a free-standing (0001) film of 7 cation layers cut from wurtzite (P63mc) AlN, 2×2 cell, with 3 × (OH⁻ added on the positive face and H⁺ added on the negative face), doped with 1 Sc for Al per 33 Å² cell, dopants in the outermost cation layer at the polarization's positive face by r²SCAN on r²SCAN+rVV10 geometries (remark: the same calculation in r2SCAN+rVV10 missed its lab check; includes a lasting rearrangement of the host) => Sc dopant segregation energy from the center of the film (negative favors segregation) -2.010 eV per Sc
isolated slab with 6 metal-atom layers built from bulk P21/c ZrO2 in the (001) orientation, 2×1, no adsorbates, 2 Sc_Zr + 1 V_O / 54 Å², dopants in the outermost cation layer by one-shot HSE06 on r²SCAN+rVV10 orbitals and geometries (remark: the same calculation in r2SCAN+rVV10 missed its lab check; the doped film is only metastable with the dopants in the middle; includes a rearrangement of a face with the dopants in the middle) => Sc dopant segregation energy from the center of the film (negative favors segregation) -0.647 eV per Sc